Computed values

r2SCAN+rVV10 run on GaAs (110) surface, bare before adsorption, with 1.5 × 10¹⁴ Br atoms/cm² adsorbed, reaction Br(g) → Br(surface), 1.35 nm² cell (remark: this method missed its lab check on metals) finished: avg. reaction energy, zero to current coverage = -2.64 eV